Computed values

[PBEsol on HSE06 geometries] monoclinic HfO2 (P21/c), Ni on Hf's site, charge -1, spin 1/2, about C1 symmetry, nucleus: O with 3 Hf at 2.09 to 2.20 Å and 1 Ni at 2.16 Å, 2.16 Å from the atom with the most spin (remark: the ground state is unsure): isotropic part of the ¹⁷O hyperfine tensor = -46.2 MHz, uniaxial hyperfine constant b of the oxygen-17 nucleus (A∥ = a + 2b) = -12.8 MHz, ¹⁷O quadrupole coupling constant = -2.05 MHz, spin density integrated over the atom's Voronoi cell = 0.081 electrons
[r²SCAN on HSE06 geometries] α-quartz SiO2, vacancy–Sn defect pair (V_{O}–Sn_{Si}), charge -1, spin 1/2, about C1 symmetry, nucleus: O with 2 Si at 1.60 to 1.64 Å, 3.5 Å from the atom with the most spin (remark: in a test radical the isotropic part was over 25% off the all-electron value): isotropic part of the ¹⁷O hyperfine tensor = -33.0 MHz, uniaxial hyperfine constant b of the oxygen-17 nucleus (A∥ = a + 2b) = -2.21 MHz